First-principles data

| formula | case | functional | remark | binding energy of the Ir 4f7/2 photoemission line (zero at the Fermi level, calibrated using one measured line) [eV] | Ir 4f7/2 binding energy shift relative to the substrate peak [eV] |
|---|---|---|---|---|---|
| (111) surface of iridium with 25% of its fcc hollows occupied by oxygen in a 2×2 superstructure | surface Ir atom (bonded to H, O and 9 Ir; 1.2 Å below the adsorbate-free surface's top heavy atom; one of 2 alike) beside reacted SiH2(NMe2)2 (split into C4H12N2Si (on Ir and O), H (on O) and H (on Ir)), coverage = 0.98/nm2 | RPBE ΔSCF on r2SCAN+rVV10 geometries | its lab check passed, but had no case like this; other products may be lower | 60.67 | -0.14 |